Mg3ZnSi4O12 [C2]
functional: PBE+D3(BJ)
remark: doubtful: it includes the strain energy of another functional's geometry
mixing energy relative to MgSiO3 and ZnSiO3 in the C2/c structure: -26.86 meV atom⁻¹